| compound | symmetry | system | functional | remark | result |
|---|---|---|---|---|---|
| otherwise hydrogen-terminated Si(110) surface | - | band of the Si-H stretch of SiH bonded to Si (one mode per cell) at the reacting site after the step SiH3* → SiH* + H2(g) (at two bonded surface atoms (Si-SiH3 and Si-H)), cell area 1.3 nm² | DFT-PBEsol | the product may have lower forms | average interatomic distance in the bonds that stretch 1.543 Å |
| SiH4* + Br* -> SiH3* + HBr* step on the Si-terminated TaSi2(10-12) slab | - | - | RPBE//rev-vdW-DF2 | not checked against measurements | reaction energy E_rxn, non-interacting separate adsorbates 0.88 eV |
| low-density non-crystalline InGaZnO4 (mass density 4.75 g/cm³) | - | O atom (neighbours Zn at 1.99 Å (which has 4 O), Zn at 2.12 Å (4 O), In at 2.13 Å (3 O), In at 2.19 Å (5 O); 2.62 Å from the defect) at an O vacancy (charge +1; the missing O was bonded to 3 In and 1 Ga; nearest metals In at 2.3 Å, Ga at 2.3 Å, In at 2.4 Å, In at 2.5 Å and In at 3.6 Å) | HSE06 on r²SCAN geometries | not checked against measurements; a learned potential made the glass; this form is never the stable one in HSE06 | ¹⁷O isotropic hyperfine coupling constant -39.9 MHz; ¹⁷O HFC tensor principal value of least magnitude -29.8 MHz; intermediate-magnitude principal component of the oxygen-17 hyperfine interaction -29.8 MHz; largest-magnitude principal value of the ¹⁷O hyperfine tensor -60.0 MHz |
| polar orthorhombic (Pca21) HfO2 with Al on 12.5% of the cation sites, Si on 6.25% of the cation sites and compensating vacancies on 3.12% of the O sites | - | stress-free, one quasi-random Hf26Al4Si2O62 cell, single domain, axis 1 the long one and 3 along the polarization as counted from fluorite | DFT-HSE06 | not checked against measurements; the polar phase is strongly distorted | C11 256 GPa; C22 349 GPa; C33 332 GPa; C23 109 GPa; C13 77 GPa; C12 117 GPa |
| zinc-blende ZnSe | F-43m | Co_{Zn} defect | r²SCAN with HSE06 band edges | a further charge may be stable; this method missed its lab check | maximum stable charge state 0.00 e; lowest stable defect charge state -1 e |
| bare Mo(110) | - | reaction InMe3 → InMe2* + Me* (dissociative adsorption), 1.12 nm² cell | rev-vdW-DF2//r²SCAN+rVV10 | not checked against measurements | energy change from the separated reactants to the product, at the best site located -2.98 eV |
| interstitial H in amorphous In-Ga-Zn oxide (In:Ga:Zn = 2:1:3) | - | 162-atom sample no. 5 | HISS | a learned potential made the glass; the activation energy is too high, to judge by measurements; the highest saddle's energy is only estimated | migration energy for long-range transport measured from the global-minimum site, charge state +1 1.59 eV |
| the reaction RuH2(PF3)4(g) + 4 N2O(g) → Ru(s) + 4 POF3(g) + H2(g) + 4 N2(g) | - | - | RPBE//rev-vdW-DF2 | this method missed its lab check, putting depositions too far uphill | ΔE_elec of reaction -10.20 eV; reaction free energy at 200 °C with each gas at 1 bar -13.03 eV; reaction free energy at 300 °C with each gas at 1 bar -13.56 eV; reaction free energy at 400 °C with each gas at 1 bar -14.09 eV |
| missing oxygen atom in amorphous In-Ga oxide with an In-to-Ga atomic ratio of 1:2 | - | 180-atom supercell, sample 7 | DD-PBE0 + transition-state theory with r²SCAN prefactors | a learned potential made the glass; not checked against measurements | log10 of the defect diffusion coefficient in cm²/s for charge state +2 at 100 °C -29.0; log10 of the defect diffusion coefficient in cm²/s for charge state +2 at 200 °C -22.9; log10 of the defect diffusion coefficient in cm²/s for charge state +2 at 300 °C -19.1; log10 of the defect diffusion coefficient in cm²/s for charge state +2 at 400 °C -16.4 |
| Cl abstraction from adsorbed SiCl3OC(CH3)(CHC(CH3)(O)), giving SiCl2OC(CH3)(CHC(CH3)(O))* + Cl*, on Co/Si-terminated CoSi(100) | - | - | harmonic transition-state theory on r²SCAN+rVV10//rev-vdW-DF2 | the same calculation in rev-vdW-DF2 missed its lab check on barriers; a lower, chelated state may have been missed; the slab's lower magnetic state isn't used | log10(k_f/s⁻¹) at 200 °C 4.8; log10(k_f/s⁻¹) at 300 °C 6.2; log10(k_f/s⁻¹) at 400 °C 7.2 |
| gaseous Pb(OH)2 | - | name: dihydroxolead | ωB97M-V//ωB97X-D3(BJ) | - | weight of O-centered 2p orbitals in the vertical-ionization hole orbital 60 %; weight of Pb-centered 6s orbitals in the vertical-ionization hole orbital 19 %; weight of Pb-centered 6p orbitals in the vertical-ionization hole orbital 16 %; r_rms of the orbital vacated on vertical ionisation 1.9 Å |
| ordered Sc0.125Al0.875N | Cm | P_{Al} defect, ordered compound, not a random alloy, Wyckoff site 2a, 4 × N at d_avg = 1.91 Å | r²SCAN with HSE06 band edges | the host's gap may be too narrow | (2+/0) defect level above the top of the valence band 3.76 eV; (2+/0) defect level below the bottom of the conduction band 1.58 eV |